Crystal  Space group  Case  Functional  Remark  Result
bulk solid YF₃  Pnma  etch reaction YF3(s) + HCOOH(g) → YF2(HCOO)(g) + HF(g)  RPBE//r2SCAN+rVV10  only r2SCAN+rVV10 has a lab check's verdict  ΔE_overall per atom removed 2.38 eV
HZO  Cmmm  Y-for-Hf substitution  r2SCAN with HSE06 band edges + a polaron self-interaction correction  less sure for a partly filled d or f shell; the host's gap may be too narrow; this method missed its lab check  (0/1-) level relative to the valence band maximum 0.59 eV; (0/1-) level's depth below the conduction band minimum 4.71 eV